When HfZr2NbZn8 (R3m) is calculated with r²SCAN, the sizes of spin moments (with spin-orbit coupling, Zr) is 0.71 μB and the sizes of spin moments (with spin-orbit coupling, Nb) is 0.35 μB.